[r2SCAN+rVV10] W4ZrO12(301) surface (I4/mmm): vacuum work function = 4.08 eV